{"formula": "bismuth selenobromide (BiSeBr)", "sg": "P3m1", "case": "two-dimensional crystal, 2 layers", "xc": "sX-LDA", "electron effective mass [m_e]": 0.25}
{"formula": "mercury sulfide (HgS)", "sg": "Pnma", "xc": "r2SCAN+D3(BJ)", "hole mass (harmonic mean over directions) [m_e]": 0.767, "shear modulus (Hill average) [GPa]": 11.29, "Young's modulus (Hill average) [GPa]": 29.45, "Poisson's ratio (Hill average)": 0.304}
{"formula": "Ti2In2N (titanium indium nitride)", "sg": "R-3m", "xc": "r2SCAN+rVV10", "density of states within about 0.2 eV of the Fermi level [states/eV per atom]": 0.532}
{"formula": "BaLaSi2 (barium lanthanum silicide)", "sg": "Cmcm", "xc": "PBEsol+D3(BJ)", "density of states within about 0.4 eV of the Fermi level [states/eV per atom]": 0.685}
{"formula": "Na2LiRhH6 (sodium lithium rhodium hydride)", "sg": "Fm-3m", "case": "(110) facet, 5.1 Å film", "xc": "LAK", "ionization potential [eV]": 5.4}
{"formula": "CsRb2Ag3As2", "sg": "R-3m", "case": "neutral Rb-on-Cs antisite, 32-atom cell, from the pure elements", "xc": "r2SCAN+D4", "remark": "doubtful: it includes the strain energy of another functional's geometry", "formation energy [eV]": 0.2}
{"formula": "intermetallic LaNi2In (11-20)", "sg": "P63/mmc", "case": "11.0 Å film", "xc": "GGA-PBEsol", "density of states within about 0.2 eV of the Fermi level [states/eV per atom]": 0.700}
{"formula": "CuV2F12 (copper vanadium fluoride)", "sg": "P-1", "xc": "PBEsol+DMFT", "calculated band gap [eV]": 2.0}
{"formula": "Tl4Cr2F2ICl5", "sg": "C2/m", "xc": "GGA-PBEsol", "density of states within about 0.4 eV of the Fermi level [states/eV per atom]": 0.213, "spin polarisation near the Fermi level [%]": 81.02, "highest zone-centre vibration of the computed cell [cm⁻¹]": 463.3, "largest spin moment on one atom [μB]": 3.149, "energy of mixing from Tl2CrFCl3 and Tl2CrFI3 in the Immm structure [meV/atom]": 23.29}
{"formula": "silver(II) fluoride (AgF2)", "case": "slab model of the (010) surface, about 11 Å thick, with I for the outermost F", "xc": "OFR2", "density of states within about 0.2 eV of the Fermi level [states/eV per atom]": 0.637}
{"formula": "intermetallic AgInBi", "sg": "F-43m", "xc": "r²SCAN", "volume [Å³/atom]": 27}
{"formula": "In6AlP6As", "sg": "P1", "case": "S substituting for P (site 4 of 6), 1 in 12", "xc": "r²SCAN", "calculated widest gap near the Fermi level [eV]": 0.994, "calculated gap between filled and empty levels [eV]": 0.000}
{"formula": "gamma-tellurium dioxide", "case": "H_O defect (next to 1 Te), 1 in 16", "xc": "LAK", "net spin moment of the cell [μB]": 1, "largest spin moment on one atom [μB]": 0.298}
{"formula": "intermetallic VAu6Ag", "sg": "P4/mmm", "xc": "r²SCAN", "density of states within about 0.4 eV of the Fermi level [states/eV per atom]": 0.616, "largest spin moment on one atom [μB]": 2.766}
{"formula": "WMoSSe3", "sg": "P21/m", "case": "neutral W-on-Mo antisite, 24-atom cell", "xc": "r2SCAN+D3(BJ)", "mean outward shift of the defect site's first shell of neighbours [Å]": -0.001, "largest shift of a host atom [Å]": 0.008}
{"formula": "Mn4AlC2As", "sg": "P-6m2", "xc": "MACE-MPA-0 (machine-learned potential)", "shear modulus (Hill average) [GPa]": 61.36, "Young's modulus (Hill average) [GPa]": 149.2, "elastic constant C11 [GPa]": 172.5, "elastic constant C12 [GPa]": 32.91, "elastic constant C13 [GPa]": 41.82, "elastic constant C33 [GPa]": 216.2}
{"formula": "NbSn2PtTe7Se", "sg": "Pm", "xc": "r2SCAN+D3(BJ)", "formation energy [eV/atom]": -0.3}
{"formula": "potassium hexachloromanganate(IV) (K2MnCl6)", "sg": "Fm-3m", "xc": "HLE17", "largest spin moment on one atom [μB]": 3.418}
{"formula": "manganese selenide (MnSe)", "sg": "Amm2", "case": "Sb_Se defect (5-fold site), 1 in 12", "xc": "TM", "remark": "doubtful: it includes the strain energy of another functional's geometry", "substitution energy [eV]": 1.9}
{"formula": "LiTl", "sg": "Pm-3m", "xc": "GGA-PBEsol", "calculated band gap [eV]": 0.0}
{"formula": "TiPdGe (titanium palladium germanide)", "sg": "P63mc", "case": "(11-20) facet, 4.2 Å film", "xc": "r²SCAN", "surface energy [J/m2]": 1.5}
{"formula": "WReS4 (tungsten rhenium sulfide)", "sg": "Pmmn", "case": "two-dimensional crystal, 1 layer", "xc": "HSEsol", "density of states within about 0.2 eV of the Fermi level [states/eV per atom]": 0.396}
{"formula": "LiCu3ZrSe4 (lithium copper zirconium selenide)", "sg": "P-43m", "xc": "HSE", "calculated band gap [eV]": 2.7}
{"formula": "intermetallic CaCoGa6", "sg": "P4/mmm", "case": "Vac_Ga (q = 0) defect (9-fold site), 32-atom cell, from the pure elements", "xc": "SevenNet-l3i5 (machine-learned potential)", "formation energy [eV]": 1.0}